Simulation summary

When the 193Ir Mössbauer spectrum of RhIr in R-3m is calculated with r²SCAN, the isomer shift against Ir metal (Ir) is 0.43 mm/s.

We ran r²SCAN on Cu2OF2 in Fddd and found that its net magnetic moment is 0.0 μB per atom.

We ran r²SCAN on ZrCuIn2 in P4/mmm and found that its nearest neighbours (Cu–In) is 3.00 Å and its nearest neighbours (Zr–In) is 3.00 Å.

When Tl2TcI2Br4 in C2/m is calculated with r²SCAN+rVV10, the sizes of spin moments (with spin-orbit coupling, Tc) is 2.14 μB.